Simulation summary

We ran r2SCAN on Hf5Se [C2/m] and found that its ΔH_f is -0.20 eV per atom.